crystal  space group  case  measured  functional  remark  result
PtTe2  -  isolated sheet  -  PW91  -  conduction band minimum below the vacuum level 4.1 eV
CoPd(001) surface  C2/m, monoclinic  4.4 Å thick layer  -  BLYP  -  density of states within about 0.2 eV of the Fermi energy 1.260 states/eV per atom; spin polarization near the Fermi level -77.85 %; maximum local spin moment 1.955 μ_B
wurtzite MgO  P63mc  (11-20) surface, 9.9 Å film  MgO (Fm-3m): mean surface energy 1.2 J/m² (298 K)  DFT (LDA)  doubtful: it includes the strain energy of another functional's geometry  γ_surf 1.6 J/m²
Au2CuSn3  P-6m2, hexagonal  -  -  MACE-MPA-0 (machine-learned potential)  -  bulk modulus K 70 GPa
Zn2SSe(10-10) surface  P6_3mc, hexagonal  6.7 Å thick layer  -  DFT (PBEsol)  -  calculated minimum direct band gap 1.741 eV
Hg2ZnS2Se  P3m1, trigonal  -  -  PBE+D3(BJ)  doubtful: it includes the strain energy of another functional's geometry  formation enthalpy -0.3 eV/atom
HfTa4C5  C2/m, monoclinic  neutral interstitial nitrogen (N_i), 30-atom simulation cell  -  r2SCAN+rVV10  -  density of states within about 0.4 eV of the Fermi energy 0.250 states/eV per atom
BaPbAl4Te8  P422  neutral Al vacancy (site 1 of 2), 28-atom cell, from the pure elements  -  MACE-MPA-0 (machine-learned potential)  -  defect formation enthalpy ΔHf 2.8 eV
MoGeSi  I4mm  (100) surface, 6.6 Å film  -  DFT (PBE)  -  density of states within about 0.2 eV of the Fermi energy 0.774 states/eV per atom
MoSSe  -  isolated sheet  -  DFT (PBEsol)  -  calculated electronic band gap 1.7 eV
W2MoSi6(001) surface  Immm, orthorhombic  9.7 Å thick layer  -  DFT (PBE)  -  γ_surf 2.7 J/m²
Cu2SeSO8  Amm2, orthorhombic  -  -  PBE+U  -  magnetic moment 0.2 Bohr magnetons per atom
Si(001) surface  Ia-3, cubic  10.0 Å slab, dangling bonds saturated with H  -  rev-vdW-DF2  doubtful: it includes the strain energy of another functional's geometry  surface energy referenced to the bulk and molecular H2 0.218 J/m²
Ge2Si3C3Sn2  P3m1, trigonal  neutral interstitial lithium (Li_i), 30-atom simulation cell  -  DFT (PBE)  -  density of states within about 0.4 eV of the Fermi energy 0.132 states/eV per atom
LaScSi(100) surface  I4/mmm, tetragonal  4.3 Å thick layer  -  DFT (PBE)  -  γ_surf 1.0 J/m²
GaAlN2  P3m1  (11-20) surface, 9.4 Å film  -  DFT (PBE)  -  conduction band minimum below the vacuum level 3.4 eV